Simulation summary

Co3 Ge1 Ru1 Si3 (R3, no. 146); DFT (PBEsol); V/N: 11.6 Å^3/atom
double perovskite Cs₂CuBiCl₆, at p = 4 GPa; GLLB-SC; effective mass of electrons: 0.38 mₑ
Mg1 Nb1 O6 Ta1 (P4̄2₁m, no. 113); DFT (r2SCAN) (remark: without LO-TO splitting); highest-frequency Γ mode without LO–TO splitting: 882 cm^-1
Fe3 Pd2 (I4/mmm, no. 139); TPSS; theoretical band gap: 0.00 eV
orthorhombic-I hafnium dioxide, (001) biaxial strain, ε = -1.6%; CHGNet 0.3.0 (machine-learned potential); E(ε) − E(0): 6.771 meV per atom; ⟨σ∥⟩ (tension positive): -5.743 GPa
Al1 Se3 Y1 (R3̄c, no. 167); PBE0@PBE; theoretical direct band gap: 2.240 eV
Hf1 Pt1 Se4 (P2₁/m, no. 11); rev-vdW-DF2; mean bond length between the Hf site and its 6 nearest neighbours: 2.673 Å
Al7 As5 P2 (R3m, no. 160), (0001) biaxial strain, ε = +0.5%; DFT (PBE); V/N: 22.9 Å^3/atom
IrPd3Si4 (Pm), -1.5% uniaxial strain along [001]; DFT (PBE); D(E) averaged from about 0.2 eV below to about 0.2 eV above EF: 0.236 states/eV per atom; E(ε) − E(0): 1.659 meV per atom; uniaxial tensile stress (negative in compression): -2.390 GPa
Mo1 W1 (Cmme, no. 67), (010) biaxial strain, ε = +2%; MACE-MPA-0 (machine-learned potential); E(ε) − E(0): 19.06 meV per atom; ⟨σ∥⟩ (tension positive): 9.192 GPa
potassium calcium triiodide (P4/mbm, no. 127); HSE06@PBE; theoretical direct band gap: 4.533 eV
Co3 Cu3 Ni4 (P3m1, no. 156), (0001) biaxial strain, ε = -1%; DFT (r2SCAN); V/N: 10.7 Å^3/atom
BaZnAsF (P4/nmm); DFT (PBE) (remark: doubtful: the gap is so narrow that the bands may be inverted); effective mass of electrons: 0.21 mₑ
Al1 In3 N6 Sc2 (Cm, no. 8); DFT (PBE); hole effective mass (harmonic mean over directions): 0.478 mₑ
Pb1 S1 Sn1 Te1 (C2/m, no. 12), uniaxial [010] strain of +1%, laterally clamped; DFT (PBE); E(ε) − E(0): 0.699 meV per atom; uniaxial tensile stress (negative in compression): 0.772 GPa
Se6 Ta3 Te2 W1 (P3m1, no. 156); DFT (r2SCAN) (remark: doubtful: it includes the strain energy of another functional's geometry); formation energy from the elements: -0.66 eV atom⁻¹